| crystal | symmetry | functional | result |
|---|---|---|---|
| tetragonal Ti6Al2C | No. 123 | optPBE-vdW | electronic density of states near the Fermi level (within about 0.2 eV) 1.017 states/eV per atom |
| hexagonal Ti4AlC2Se | No. 187 | r²SCAN | electronic density of states near the Fermi level (within about 0.2 eV) 0.245 states/eV per atom |
| tetragonal Co2ZrGe2 | No. 139 | r2SCAN-L | electronic density of states near the Fermi level (within about 0.2 eV) 0.606 states/eV per atom |
| TiRh2NiB | P4/mmm | LDA | electronic density of states near the Fermi level (within about 0.2 eV) 1.258 states/eV per atom; spin polarization P close to the Fermi level 35.67 %; maximum site-projected spin moment 0.371 μB |